When a (001)-oriented slab of YAgS2 (ca. 12 Å thick, in the ordered crystal's own setting, outermost S sites occupied by Te) is calculated with HSE06 hybrid DFT, the calculated band gap is 2.4 eV.

When Sr2SiO4 (space group P21/m, No. 11) is calculated with HSE06 hybrid DFT, the calculated band gap is 6.1 eV.

When As (space group Imma) is calculated with HSE06+D3(BJ), the calculated band gap is 0.0 eV. Experimentally, As (amorphous) has a band gap of 1.18 eV (300 K).

We ran MS-PBEl on Ba2CaB2S6 (space group C2/m, No. 12) and found that its calculated band gap is 2.6 eV.

We ran DFT (PBEsol) on MgAcReO6 (space group P312, No. 149) and found that its calculated band gap is 1.9 eV.

When the VW(110) surface (space group Fd-3m, No. 227) (film 8.7 angstroms in thickness) is calculated with r2SCAN meta-GGA, the calculated band gap is 0.0 eV.

We ran HSEsol on a sheet of NbMoS2Se2 (space group Cm) (1 layer) and found that its calculated band gap is 0.0 eV.

When Sc3BiSeS5 (space group P21/m, No. 11) is calculated with v2-sregTM, the calculated band gap is 1.6 eV.